First-principles data

Crystal	Symmetry	Case	Method	Remark	Result
bare Ru(0001)	-	band of the symmetric C-H stretch of CH3 bonded to O (one mode per cell) at the reacting site before the step OMe* → H2C=O* + H* (earlier: OMe is adsorbed alone), 1.0 nm² cell	PBEsol	-	average length of the bonds undergoing the stretching vibration 1.103 Å
the aqueous cleavage of the Ga-O bond of Ga(OH)2(H2O)-OSn(OH)3 (a cluster model of an oxide of In, Ga, Zn or Sn, such as IGZO or ITO) by water	-	3 further explicit waters, in pure water, hydrolysis	LC-ωPBE-D3(BJ)/SMD//B3LYP-D4	this method missed its lab check; includes the metal's uptake of water; the metal may hold too few waters; forms with a further bridge, which can be much lower, were left out	ΔG(separated reactants → reactant complex) at 25 °C -65.9 kJ/mol; free energy change from the separate reactants to the Ga-O bond-breaking transition state at 25 °C -35.8 kJ/mol; Gibbs energy ΔG of the post-reactive complex relative to the reactants at infinite separation (25 °C) -55.0 kJ/mol
H_i near the SiO2/4H-SiC(11-20) interface	-	1.8 Å from interface 1 in a-SiO2, bonded to 1 O for q = +1 and to 1 O for q = -1	r²SCAN	one site in one model; shallow levels aren't counted; its rebonding leaves an atom further out short of a bond; the defect moves or rebonds away from this site; the H stays a proton, with its electrons on the stack's own atoms; its depth differs with its charge	stable charge state q at EF = EV (4H-SiC) 1 e; thermodynamically stable charge state with the Fermi level at the 4H-SiC CBM -1 e
bare 4H-SiC(11-20)	-	surface C atom (bonded to 3 Si, and to Si of the adsorbate; level with the adsorbate-free surface's top heavy atom) beside reacted SiH2Cl2 (split into ClH2Si (on C and Si) and Cl (on Si)), surface concentration Γ = 0.93 nm⁻²	r2SCAN ΔSCF on r2SCAN+rVV10 geometries	its lab check passed, but had no case like this; other products may be lower	C 1s core-level binding energy (CLBE, from the surface's pre-adsorption vacuum level, aligned to one measured peak) 288.83 eV; C 1s binding energy shift relative to the substrate peak 1.02 eV; initial-state contribution to the C 1s core-level shift relative to the substrate peak 0.91 eV; relaxation contribution to the C 1s chemical shift with respect to the substrate peak 0.11 eV
aqueous reaction between the HF2⁻ anion and SiH(SiH3)F-H (a cluster analogue of silicon) that breaks the Si–H bond	-	3 added explicit waters, c(etchant) = 1 mol/L, along the associative path	r2SCAN-D4/SMD//B3LYP-D4	this method missed its lab check	Gibbs free energy barrier at 25 °C (largest rise from the reactants or any preceding minimum) 39.1 kJ/mol; log10 of the per-bond transition state theory rate in s⁻¹ at 25 °C in 1 M etchant 5.9
rhodium aluminide (RhAl)	Pm-3m, no. 221	solute Pd atoms, rich limits from the elemental reference phases or the onset of spontaneous vacancy formation, neglecting secondary compound phases	RPBE on r2SCAN geometries	the same calculation in r2SCAN missed its lab check; may not be converged with the cell's size; this route is in doubt	Q (V_Al mechanism, equilibrium, Rh-rich, from the most stable site) 2.97 eV; Q (V_Al mechanism, equilibrium, Al-rich, from the most stable site) 7.10 eV
fluorinated monoclinic ZrO2(-111), with 18.0 F per nm²	-	reaction Zr* + F* + NH3(g) → Zr(NH2)* + HF(g) at a top Zr atom (originally bonded to 6 F; already out on the surface, 6.4 Å from its lattice site), in a rebuilt form of the surface, 1.33 nm² cell	r2SCAN+rVV10	not checked against measurements; includes a rearrangement of the surface; the surface has many rebuilt forms, and lower ones may exist; the surface is metastable, as it has a lower form	ligand-uptake reaction energy 0.76 eV
heavily Si-doped diamond (Fd-3m, doping concentration 1.4 × 10²¹ cm⁻³, 0.781% of C lattice sites)	-	ordered neutral dopants, r2SCAN lattice parameters of the pristine host, site symmetry -43m	r²SCAN	not checked against measurements	mean NN distance dNN of Si 1.717 Å; deviation of the silicon position from the ideal site 0.00 Å; average distance from the original host atom to its nearest neighbors before substitution 1.541 Å
β-silicon nitride	-	Si_N–Hf_Si pair, charge -2, spin 1/2, on the N site with 3 Si at a mean 1.74 Å, about C1 symmetry, nucleus: Hf with 4 N at 2.07 to 2.93 Å, part of the defect, 2.78 Å from the atom with the most spin	PBEsol on HSE06 geometries	the isotropic part lacks core polarization	¹⁷⁷Hf Fermi contact hyperfine interaction 49.4 MHz; ¹⁷⁷Hf dipolar HFC A_dip (A∥ = A_iso + 2A_dip) 7.65 MHz
interstitial Ag in amorphous ZrSiO4	-	charge q = +2, EF − E_VBM = Eg/2, mean of the per-cell minimum-energy sites	HSE06 on r2SCAN geometries	not checked against measurements; a learned potential made the glass	dissolution energy with respect to a free Ag atom 0.19 eV
otherwise H-covered Si(001)-2×1	-	reaction Al(CH3)3(g) → Al(CH3)2* + CH3* (dissociative adsorption) at neighbouring atoms of two dimers in one row (bare Si and bare Si), 2.36 nm² cell	r2SCAN+rVV10	not checked against measurements	product energy referenced to the separated reactants -2.73 eV
the reaction Mo(C6H6)2* → Mo(cyclo[CCHCHCHCHCH])(C6H6)* + H* on Mo(321) precovered with 10.8 O per nm²	-	1.67 nm² cell	r2SCAN+rVV10//rev-vdW-DF2	the same calculation in rev-vdW-DF2 missed its lab check on clean surfaces' barriers; includes a transfer of charge that depends on the cell, and is probably overstated; an adsorbed state may be short-lived; it may split as it lands	barrier height from the adsorbed reactant to the transition state 0.72 eV